First-principles data

With DFT (r2SCAN), we obtain for CaZnCdSeO6 (space group R3) a formation energy of -1.5 eV per atom.

Calculations on Bi2 Hg1 Sn1 (space group P4/mmm, tetragonal) with rVV10 (remark: doubtful: it relaxed to a cell whose proportions differ from the given one's by over 8%) yield a formation energy of 0.1 eV per atom.

With DFT-PBEsol, we obtain for Au2 Ge1 S2 Se2 Sr1 (space group P1, triclinic) (remark: doubtful: it relaxed to a cell whose proportions differ from the given one's by over 8%) a formation energy of -0.7 eV per atom.

With r2SCAN+D3(BJ), we obtain for 1T-HfS₂ (space group P-3m1, trigonal) a formation energy of -1.9 eV per atom.

With AM05, we obtain for Te5 Ti1 (space group Cmmm, orthorhombic) (remark: doubtful: it includes the strain energy of another functional's geometry) a formation energy of -0.2 eV per atom.

Calculations on HfWCN (space group P3m1) with RPA@r2SCAN yield a formation energy of -0.4 eV per atom.

With r2SCAN+rVV10, we obtain for Ca2 Ga1 Ni3 (space group R-3m, rhombohedral) a formation energy of -0.3 eV per atom.

Calculations on Ca1 O4 Sc2 (space group Fd-3m, cubic) with DFT-PBEsol yield a formation energy of -3.5 eV per atom.

Calculations on Pb3 Pd2 (space group P6₃/mmc, hexagonal) with MS0 yield a formation energy of -0.3 eV per atom.

Calculations on HfMoCo2Si4 (space group Pmmm) with hybrid DFT (HSE06) yield a formation energy of -0.1 eV per atom.

With PET-OMAD-S (machine-learned potential), we obtain for Cl6 Cs1 K1 Na1 Y1 (space group F-43m, cubic) a formation energy of -2.1 eV per atom.

With DFT (r2SCAN), we obtain for S1 Te5 Zr4 (space group C2/m, monoclinic) a formation energy of -1.2 eV per atom.

With MACE-MPA-0 (machine-learned potential), we obtain for Cs2CuAuCl2Br4 (space group I4/mmm) a formation energy of -1.1 eV per atom.

Calculations on Hf1 Pt1 S6 Ti1 (space group P3m1, trigonal) with rev-vdW-DF2 yield a formation energy of -1.2 eV per atom.

Calculations on Ag2 Bi2 S3 Se3 Sr2 (space group Pm, monoclinic) with DFT-PBEsol yield a formation energy of -0.9 eV per atom.

Calculations on Ge2 Pb1 Si1 (space group Pmm2, orthorhombic) with MACE-MPA-0 (machine-learned potential) yield a formation energy of 0.2 eV per atom.

Calculations on C1 Cr2 In2 (space group P6₃/mmc, hexagonal) with PET-OMat-S (machine-learned potential) yield a formation energy of 0.0 eV per atom.

With DFT-PBEsol, we obtain for Al5 Rh1 Ta1 (space group P4/mmm, tetragonal) a formation energy of -0.4 eV per atom.

Calculations on S2 Se1 (space group P-3m1, trigonal) with PBEsol+D3(BJ) yield a formation energy of 0.0 eV per atom.

Calculations on Hg1 Ir1 S4 (space group P2/m, monoclinic) with DFT (r2SCAN) (remark: doubtful: it includes the strain energy of another functional's geometry) yield a formation energy of -0.2 eV per atom.

Calculations on Mg4Hg4S7Se (space group P3m1) with hybrid DFT (HSE06) yield a formation energy of -0.9 eV per atom.

Calculations on MnCoPd2Ge8 (space group I4mm) with DFT-PBEsol (remark: not the ground state) yield a formation energy of 0.0 eV per atom.

With hybrid DFT (HSE06), we obtain for MoNi3 (space group Pm-3n) a formation energy of 0.1 eV per atom.

Calculations on Ni1 Pt5 (space group Cmmm, orthorhombic) with PET-OMat-S (machine-learned potential) yield a formation energy of 0.0 eV per atom.

Calculations on Ge1 La1 Ni4 (space group Cmmm, orthorhombic) with DFT-PBEsol yield a formation energy of -0.5 eV per atom.

With AM05, we obtain for Ni1 Pt1 Si4 Zr2 (space group Pm, monoclinic) (remark: doubtful: it includes the strain energy of another functional's geometry) a formation energy of -0.6 eV per atom.

With optPBE-vdW, we obtain for Ba1 K1 Mo6 S6 (space group P-6, hexagonal) a formation energy of -1.0 eV per atom.

Calculations on I6 Mg1 Na1 Sc1 (space group P312, trigonal) with DFT-PBEsol yield a formation energy of -1.4 eV per atom.

Calculations on Co4 Fe8 Ge3 Pb1 (space group P-43m, cubic) with DFT (r2SCAN) yield a formation energy of 0.0 eV per atom.

Calculations on Nb8 Rh1 (space group I4/mmm, tetragonal) with BEEF-vdW yield a formation energy of -0.1 eV per atom.

Calculations on HfFe5B2 (space group Immm) with DFT-PBEsol yield a formation energy of -0.4 eV per atom.

With SCAN+rVV10, we obtain for Ca1 F6 In1 (space group Fm-3m, cubic) a formation energy of -2.8 eV per atom.